First-principles data

| Formula | Symmetry | Case | Functional | Electron affinity χ [eV] |
|---|---|---|---|---|
| RbKSe5 | Cm, monoclinic | (010) surface, 8.4 Å thin film | DFT (PBEsol) | 3.40 |